DFT results

Task: estimate the r²SCAN result for trigonal Tl4CdO3 in #156.
Answer: ρ_calc 8.97 g cm⁻³ and energy relative to the most stable decomposition products 94 meV per atom

Task: estimate the r²SCAN result for monoclinic NaCaGaN2 in #10.
Answer: ε_∞ (r2SCAN) 5.85